HSE12s predicts that a neutral Ag vacancy defect (site 2 of 4) in Ag₅In₂Sn (space group #47) (supercell of 32 atoms) (remark: doubtful: the k-mesh, or the interpolation on it, may be too coarse) has a density of states within about 0.4 eV of the Fermi level of 0.291 states/eV per atom.
r2SCAN+rVV10 predicts that a neutral Cu vacancy defect (next to 4 Al, 2 Cu and 2 V) in Al₂Cu₅V (space group #47) (supercell of 32 atoms) has a density of states within about 0.4 eV of the Fermi level of 0.326 states/eV per atom, a net spin moment of the cell of 0.000 μB and a largest spin moment on one atom of 2.123 μB.
r2SCAN+D3(BJ) gives a neutral Pd-on-In antisite in InPd₂SiSr (space group #129) (supercell of 30 atoms) a density of states within about 0.4 eV of the Fermi level of 0.484 states/eV per atom.
PBEsol gives a neutral Nb vacancy defect in Hf₂Mo₃Nb (space group #166) (supercell of 24 atoms) a density of states within about 0.4 eV of the Fermi level of 0.858 states/eV per atom.
r2SCAN+rVV10 gives a neutral Ti vacancy defect (site 1 of 2) in Ba₃O₉Ti₄ (space group #166) (supercell of 32 atoms) a density of states within about 0.4 eV of the Fermi level of 0.267 states/eV per atom, a spin polarisation near the Fermi level of 67.47 %, a net spin moment of the cell of 3.993 μB and a largest spin moment on one atom of 0.622 μB.
PBEsol gives a neutral Si vacancy defect (site 8 of 8) in CGeSi₂ (space group #8) (supercell of 48 atoms) a density of states within about 0.4 eV of the Fermi level of 0.202 states/eV per atom.
r2SCAN predicts that substitutional Hf on the Ti site (6-fold site) in Te₆Ti₃V (space group #148) (substituted fraction x = 1/12) (remark: doubtful: the cell isn't fully relaxed) has a density of states within about 0.4 eV of the Fermi level of 0.553 states/eV per atom, a spin polarisation near the Fermi level of 62.66 %, a net spin moment of the cell of 19.88 μB and a largest spin moment on one atom of 2.539 μB.
GAM predicts that a neutral O vacancy (site 2 of 3) in Ru2O5 (space group C2/m) (28-atom cell) has a density of states within about 0.4 eV of the Fermi level of 0.550 states/eV per atom.
HSE12s gives substitutional Sn on the Mg site (next to 2 Ag, 1 Au, 5 La and 4 Mg) in AgAuLa₂Mg₄ (space group #38) (substituted fraction x = 1/16) a density of states within about 0.4 eV of the Fermi level of 0.541 states/eV per atom.
MS1 predicts that substitutional Hf on the Ta site in Al₆TaV (space group #123) (substituted fraction x = 1/4) has a density of states within about 0.4 eV of the Fermi level of 0.242 states/eV per atom.
r2SCAN gives a neutral Pd-on-Si antisite in Pd₈SSi₂ (space group #2) (supercell of 33 atoms) a density of states within about 0.4 eV of the Fermi level of 0.460 states/eV per atom.
LDA gives substitutional Cd on the Au site in AuBaMg₂ (space group #160) (substituted fraction x = 1/8) a density of states within about 0.4 eV of the Fermi level of 0.750 states/eV per atom.